Computed values

At the r²SCAN with semicore states level, an In atom (bonded to 6 O at 2.10 to 2.26 Å) in amorphous In-Ga-Zn-O (In:Ga:Zn = 10:1:1) (quenched sample no. 2, free of defects) (remark: such values missed their lab check, which had only other elements; a learned potential made the glass) shows a ¹¹⁵In nuclear quadrupole coupling constant (C_Q) of -132 MHz.

At the non-spin-polarized r²SCAN+rVV10//rev-vdW-DF2 level, the reaction cyclo[CH2CH2CH2CHCHCH]* → chd* + H* on RuAl(100) (chd: 1,3-cyclohexadiene) (remark: the same calculation in rev-vdW-DF2 missed its lab check; these minima needn't be the lowest) shows a forward barrier height from the neighbouring reactant-side minimum to the transition state of 1.074 eV and a barrier of the reverse reaction from the nearest minimum on the product side of the transition state of 1.127 eV.

At the r²SCAN on HSE06 geometries level, Fe on Si's site in alpha-quartz SiO2 (space group P3221) (charge 0, spin 2, about C2 symmetry, nucleus: O with 2 Si at 1.61 Å, 4.03 Å from the atom with the most spin, mean of 2 alike) shows a ¹⁷O nuclear quadrupole coupling e²Qq/h of -4.92 MHz and a net unpaired spin inside the atomic Voronoi polyhedron of 0.008 electrons.

According to rev-vdW-DF2, the elementary step CH₃C(CH₂)N* + O* → CH₃C(CH)N* + OH* on Ni(111) has a C–H distance in the transition state, breaking bond of 1.44 Å, a TS H···O distance (bond formation) of 1.27 Å, a modulus of the imaginary harmonic frequency of the transition structure on a rigid slab of 1558 cm^-1, a net Bader charge on the adsorbate in the activated complex of -1.48 e and a ZPE(TS) − ZPE(reactant state) of -0.16 eV.